Within r²SCAN molecular dynamics, the recoil ejection of Cl from the surface of initially bare Mo(100), then modified (added Cl: 10.1 per nm²) (kick along the outward normal to the Cl atom, which has 2 Cl-Mo bonds to the surface and is outermost, 0.79 nm² cell at 0 K, one trajectory after a recoil of 3.985 eV) is found to have a maximum restoring force F_max on Cl of 2.01 eV/Å, a vertical rise Δz of Cl at maximum force of 0.58 Å, a zenith angle of the direction of travel as the ejected Cl clears the surface of 0 deg, a lateral KE of the ejected Cl as it comes clear of 0.00 eV, a substrate kinetic energy as the chlorine atom escapes from the surface of 0.36 eV and a max atomic displacement (slab atoms, at the time of Cl escape) of 0.30 Å.